Computed values

NaLuAg2Cl6 in No. 146 (at 6 GPa) was studied in MACE-MPA-0 (machine-learned potential), where its shear modulus (Hill average) equals 8.63 GPa, its Young's modulus (Hill average) equals 24.64 GPa, its elastic constant C11 equals 70.36 GPa, its elastic constant C12 equals 53.36 GPa, its elastic constant C13 equals 52.22 GPa and its elastic constant C33 equals 60.83 GPa.
TaNiAgAl in No. 216 was studied in SevenNet-0 (machine-learned potential), where its shear modulus (Hill average) equals 30.14 GPa, its Young's modulus (Hill average) equals 85.20 GPa, its elastic constant C11 equals 179.1 GPa, its elastic constant C12 equals 156.9 GPa, its elastic constant C44 equals 57.16 GPa and its Poisson's ratio (Hill average) equals 0.414.
Ta3PdPt2 in No. 123 was studied in MACE-MPA-0 (machine-learned potential), where its shear modulus (Hill average) equals 94.54 GPa, its Young's modulus (Hill average) equals 251.7 GPa, its elastic constant C11 equals 382.4 GPa, its elastic constant C12 equals 175.1 GPa, its elastic constant C13 equals 174.6 GPa and its elastic constant C33 equals 427.6 GPa.
Within MACE-MPA-0 (machine-learned potential), ordered MgGeSb1.5P0.5 in No. 5 is found to have a shear modulus (Hill average) of 13.08 GPa, a Young's modulus (Hill average) of 35.80 GPa, a Poisson's ratio (Hill average) of 0.368, a longitudinal speed of sound in a polycrystal of 3.855 km/s, a transverse speed of sound in a polycrystal of 1.761 km/s and an elastic Debye temperature of 192.2 K.